NbNa2FrSe4 (I-42m, No. 121) | r2SCAN+rVV10 shifted to the HSE06 gap | ordinary index n_o at 589 nm (E ⊥ c): 2.42 | refractive index n_c at 589 nm: 2.43